Calculated properties

[PBEsol ΔSCF on r2SCAN+rVV10 geometries] bare monoclinic HfO2(-111), N atom (in C4H12HfN2; bonded to 2 C and Hf) of the adsorbed product of the step Hf(NMe2)3* → Hf(NMe2)2* + NMe2* (earlier: Hf(NMe2)4 dissociates at its bond to NMe2), coverage 0.76 per nm² (remark: its lab check passed, but had no case like this; the product may have lower forms): core-level N 1s binding energy (from the vacuum level of the adsorbate-free surface, calibrated to one measured line) = 402.96 eV